Simulation summary

Q: What does r2SCAN+rVV10 give for an unsupported (001) nanosheet comprising 8 cationic layers of orthorhombic Pca21-HfO$_{2}$ (polar c axis, 2 H$_{2}$O adsorbed on each surface per 26 Å² cell, surfaces labeled by the as-cut polarization) (remark: not checked against measurements; the film left that phase as it relaxed, and what it became depends on the search)?
A: The average bond length d$_{avg}$ in cation layer 1 counted from the face on the positive side of the polarization is 2.116 Å, the average bond length d$_{avg}$ in cation layer 2 counted from the face on the positive side of the polarization is 2.111 Å, the average bond length d$_{avg}$ in cation layer 3 counted from the face on the positive side of the polarization is 2.110 Å, the average bond length d$_{avg}$ in cation layer 4 counted from the face on the positive side of the polarization is 2.109 Å, the average bond length d$_{avg}$ in cation layer 5 counted from the face on the positive side of the polarization is 2.109 Å and the average bond length d$_{avg}$ in cation layer 6 counted from the face on the positive side of the polarization is 2.109 Å.